Computed values

the reaction Rh(acac)* + O* → Rh(CH3C(O)CHC(CH2)O)* + OH* on Rh(111) (acac: acetylacetonate) was studied in rev-vdW-DF2 (remark: this method puts whole depositions too far uphill), where its reaction energy (each species adsorbed separately) equals -0.24 eV. decomposition of adsorbed BH<sub>2</sub>OH to adsorbed BH<sub>2</sub> and adsorbed OH on the Mo(321) surface was studied in RPBE//rev-vdW-DF2 (remark: not checked against measurements), where its reaction energy (each species adsorbed separately) equals -1.18 eV. Within ωB97M-V//r2SCAN+rVV10, the reaction MoO2Cl2 → MoO2Cl2* (in which the surface's O-Si bond parts) at a full inhibitor layer of butanethiol (bound by BuSH → C4H9S* + H*; 0.7 per nm²) on dried amorphous SiO<sub>2</sub> surface exposing strained Si sites (free OH density 1.4 nm⁻²) (1.45 nm² of surface per supercell) (remark: not checked against measurements; one patch of a glass that a learned potential made; the slab has a lower form) is found to have a reaction energy (from the separated reactants to the adsorbed products) of -1.40 eV. The reaction Si-C + HCl → Si-Cl + H-C of one molecule with one Si-C bond in hydrogenated amorphous silicon carbonitride (SiCN:H) with 39% H (modelled as Si36N22C28H54) (at one 1.87 Å bond picked as typical, with the attacked Si bonded to 1 N and 3 C, and the leaving C to 2 H and 2 Si at angles of 105°, 113° and 117° to the bond) was studied in rev-vdW-DF2 on r2SCAN+rVV10 geometries (remark: the same calculation in r2SCAN+rVV10 missed its lab check on reaction energies; the glass is a bond-switching model), where its reaction energy (from the free gas and the empty glass, negative if favourable) equals -0.05 eV. Within optB88-vdW//rev-vdW-DF2, the surface reaction AlHCl_ads → AlCl_ads + H_ads on single-crystal Ru(0001) (remark: this method puts whole depositions too far uphill) is found to have a reaction energy (each species adsorbed separately) of -0.05 eV. the reaction CH2N* → CH2* + N* on Si-terminated ZrSi2(021) (axes c < a < b) was studied in RPBE//rev-vdW-DF2 (remark: not checked against measurements), where its reaction energy (each species adsorbed separately) equals -0.52 eV. The reaction [C2H3O2]* + Ru(tmm)(CO)3 → [C2H3O2]Ru(tmm)(CO)2* + CO (Ru(tmm)(CO)3 = tricarbonyl(trimethylenemethane)ruthenium) at a full inhibitor layer of acetic acid (bound by AcOH → C2H3O2* + ½ H2; 7.4 per nm²) on bare tungsten(110) (1.48 nm² of surface per supercell) was studied in rev-vdW-DF2//r2SCAN+rVV10 (remark: not checked against measurements), where its reaction energy (from the separated reactants to the adsorbed products) equals 0.86 eV and its reaction energy (from the separated reactants to the separated products) equals 0.99 eV. Within RPBE//rev-vdW-DF2, CH<sub>3</sub>Cl* → CH<sub>3</sub>* + Cl* on the Si/Ti-terminated C54-TiSi<sub>2</sub>(131) surface (lattice parameters a < b < c) (remark: not checked against measurements) is found to have a reaction energy (each species adsorbed separately) of -1.67 eV. Within optB88-vdW//r2SCAN+rVV10, the reaction pyrrole → NC4H4* + H* (by N-H scission, opening one of the surface's Si-N bonds) on amorphous Si3N4 with 4.3 NH2 and 4.3 NH per nm² (1.16 nm² cell) (remark: not checked against measurements; its edge-sharing tetrahedra may be unusually reactive; one patch of a glass that a learned potential made; the slab has a lower form) is found to have a reaction energy (from the separated reactants to the adsorbed products, with the surface annealed) of -0.73 eV. The reaction SiH2CH3* → SiH(CH3)* + H* (decomposition of an adsorbed fragment; the group's H moves to a surface Si atom that is bonded to its site, and its Si atom bonds to a surface Si atom that is bonded to its site) at neighbouring atoms of two dimers in one row (Si-SiH2CH3 and Si-H) on otherwise adsorbate-free Si(001)-(2×1) (slab model with a 2.36 nm² lateral cell) was studied in RPBE//r2SCAN+rVV10 (remark: not checked against measurements; a bare dimer is flat rather than buckled in some state), where its reaction energy equals 0.03 eV. the reaction iPr-dad* → CH3CH(CH3)NCHCHNC(CH3)CH3* + H* on Al/Co-terminated CoAl(110) (iPr-dad: 1,4-diisopropyl-1,4-diazabutadiene) was studied in r2SCAN+rVV10//rev-vdW-DF2 (remark: not checked against measurements; the slab's lower magnetic state isn't used), where its reaction energy (each species adsorbed separately) equals -0.23 eV. Within optB88-vdW//rev-vdW-DF2, the dissociation of adsorbed Ru(PF<sub>3</sub>)<sub>4</sub> into adsorbed Ru(PF<sub>3</sub>)<sub>3</sub> and PF<sub>3</sub> on the Al-terminated RuAl(100) surface (remark: this method puts whole depositions too far uphill; an adsorbate has partly split) is found to have a reaction energy (each species adsorbed separately) of -2.07 eV.